crystal  symmetry  functional  calculated band gap [eV]
TiWC2  R3m  LDA  0.00